Simulation summary

Formula; Space group; System; Method; Calculated Eg [eV]
AlN (aluminum nitride); -; sheet; GGA-PBEsol; 2.97
LaSi2TaO8; I-4m2; (100) surface, 6.9 Å film; PBE0@PBE; 5.84
Sn4SiGe3O16; Pmm2; -; HSE06@PBE; 2.77
BiAsSeTe2; R3m; sheet, 1 layer; optB86b-vdW; 0.74
CrF2 (chromium(II) fluoride); P21/c; (001) facet, 9.4 Å film; GGA-PBE; 0.00
GaInPt; F-43m; (110) facet, 6.6 Å film; GGA-PBE; 0.00
ordered LiCl0.5Br0.5; P4/mmm; (110) facet, 16.0 Å film; GGA-PBE; 5.35
ordered W0.5Mo0.5; Cmmm; (010) facet, 9.0 Å film; GGA-PBEsol; 0.00